{"formula": "rhombohedral AlSc₂YN₄", "sg": "R-3m", "case": "under biaxial strain of +1.6% in the (10-10) plane", "xc": "PET-OMat-S (machine-learned potential)", "V/N [Å^3/atom]": 11.8}
{"formula": "triclinic ICl₃", "sg": "P-1", "case": "at a pressure of 4 GPa", "xc": "r2SCAN+D4", "calculated VBM–CBM gap [eV]": 1.62}
{"formula": "MgAuCuSn", "sg": "F-43m", "xc": "BEEF-vdW", "heat of formation [eV atom⁻¹]": -0.14}
{"formula": "BaCu2SiTe3Se", "sg": "Cm", "xc": "DFT (PBEsol)", "average Cu-site bond length (4 nearest neighbors) [Å]": 2.605}
{"formula": "tetragonal Cu₂NiFe", "sg": "P4mm", "xc": "EAM (force field)", "remark": "without LO-TO splitting", "ω_max(Γ) [1/cm]": 291}
{"formula": "rhombohedral NiPdSi₄", "sg": "R-3m", "xc": "DFT-LDA", "density of electronic states g(E) within roughly 0.2 eV on either side of the Fermi level [states/eV per atom]": 0.333}
{"formula": "Co4Ni4AsP3", "sg": "I4mm", "case": "at 2.5 GPa", "xc": "DFT (PBEsol)", "calculated VBM–CBM gap [eV]": 0.00}
{"formula": "monoclinic BiCuO₂", "sg": "C2/m", "xc": "DFT (PBEsol)", "heat of formation [eV atom⁻¹]": -0.86}